Calculated properties

Task: estimate the HISS result for C on Si's site next to S on Si's site in diamond cubic Si (Fd-3m) (net spin 1 μB at charge +1 and 0 μB at charge 0) (remark: such values missed their lab check).
Answer: emission FWHM at 0 K for electron capture in charge state +1 0.18 eV and FWHM at 0 K of the luminescence from hole capture by a centre of charge 0 0.18 eV

Q: What does RPBE on rescaled r2SCAN geometries give for a chlorine interstitial (Cl(i)) in NbC (Fm-3m, no. 225) (other low-energy position, Cl in place of a host C pushed off-site, Cl neighbors Nb ×6 and C ×7, Cl offset 0.12 Å from the nearest regular C lattice site) (remark: not checked against measurements; the small cell strains the interstitial, raising its energy)?
A: The energy relative to the most stable r2SCAN site (Cl with 6 Nb and 6 C neighbors, host C displaced off the lattice sites) excluding zero-point energy is 0.24 eV.